Formula & System & Functional & Remark & Result \\
\hline
N dangling bond backed by two Si and one Ga, with the N replaced by Se, near the Si$_{3}$N$_{4}$/polar Al$_{0.25}$Ga$_{0.75}$N interfaces & 1.3 Å into the amorphous Si3N4 from interface 1, the metal face, (0001), of Al0.25Ga0.75N against Si3N4 & DFT-HSE06 & one site in one model; the defect moves or rebonds away from this site; this method missed its lab check & transition level above valence band of Al0.25Ga0.75N (+2/0) 1.29 eV \\
O vacancy near the SiO$_{2}$/Al$_{0.25}$Ga$_{0.75}$N interface, polar faces of Al$_{0.25}$Ga$_{0.75}$N & 1.4 Å into the amorphous SiO2 from interface 2, the N face, (000-1), of Al0.25Ga0.75N against SiO2, at a site bonded to 2 Si & DFT-r2SCAN & one site in one model; a metastable level in HSE06; the same calculation in HSE06 missed its lab check & transition level above valence band of Al0.25Ga0.75N (+1/0) 0.86 eV \\